Calculated properties

cubic palladium titanium sulfide (PdTi2S4) (Fd-3m, No. 227) by DFT (r2SCAN) -> mean Bader charge on palladium atoms 0.30 e, mean Bader charge on titanium atoms 1.80 e, mean Bader charge on sulfur atoms -0.98 e
monoclinic YbH2P2O7 (C2/c, No. 15) by DFT (r2SCAN) -> mean Bader charge on ytterbium atoms 1.72 e, mean Bader charge on hydrogen atoms 0.67 e, mean Bader charge on phosphorus atoms 3.87 e, mean Bader charge on oxygen atoms -1.54 e
AgGaSn2 (P4/mmm) by DFT (r2SCAN) -> mean Bader charge on silver atoms -0.18 e, mean Bader charge on gallium atoms 0.03 e, mean Bader charge on tin atoms 0.07 e
rhombohedral magnesium manganese chloride (MgMn3Cl8) (R-3m, No. 166) by r2SCAN+U+rVV10 -> mean Bader charge on magnesium atoms 1.74 e, mean Bader charge on manganese atoms 1.45 e, mean Bader charge on chlorine atoms -0.76 e
monoclinic rubidium manganese protactinium selenide (RbMnPaSe4) (P21/m, No. 11) by r2SCAN+rVV10 -> mean Bader charge on rubidium atoms 0.83 e, mean Bader charge on manganese atoms 1.04 e, mean Bader charge on protactinium atoms 2.16 e, mean Bader charge on selenium atoms -1.01 e
spinel MnSc2Se4 by DFT (r2SCAN) -> mean Bader charge on manganese atoms 1.18 e, mean Bader charge on scandium atoms 1.82 e, mean Bader charge on selenium atoms -1.21 e
tetragonal strontium gallium germanide (Sr2Ga5Ge3) (P-4m2, No. 115) by DFT (r2SCAN) -> mean Bader charge on strontium atoms 1.41 e, mean Bader charge on gallium atoms -0.26 e, mean Bader charge on germanium atoms -0.50 e
monoclinic zirconium zinc germanide (Zr2ZnGe2) (C2/m, No. 12) by DFT (r2SCAN) -> mean Bader charge on zirconium atoms 1.34 e, mean Bader charge on zinc atoms -0.31 e, mean Bader charge on germanium atoms -1.18 e
orthorhombic Zr11Co4Zn9 intermetallic (Cmmm, No. 65) by DFT (r2SCAN) -> mean Bader charge on zirconium atoms 1.24 e, mean Bader charge on cobalt atoms -1.44 e, mean Bader charge on zinc atoms -0.87 e
monoclinic BaSc(BO3)2 (C2/c, No. 15) by DFT (r2SCAN) -> mean Bader charge on barium atoms 1.66 e, mean Bader charge on scandium atoms 2.19 e, mean Bader charge on boron atoms 2.42 e, mean Bader charge on oxygen atoms -1.45 e
orthorhombic sodium calcium platinum phosphide (NaCaPt2P2) (Pmc21, No. 26) by DFT (r2SCAN) -> mean Bader charge on sodium atoms 0.85 e, mean Bader charge on calcium atoms 1.44 e, mean Bader charge on platinum atoms -0.73 e, mean Bader charge on phosphorus atoms -0.41 e
monoclinic Ba2YMg2Bi4 intermetallic (C2/m, No. 12) by r2SCAN+rVV10 -> mean Bader charge on barium atoms 1.28 e, mean Bader charge on yttrium atoms 1.68 e, mean Bader charge on magnesium atoms 1.49 e, mean Bader charge on bismuth atoms -1.81 e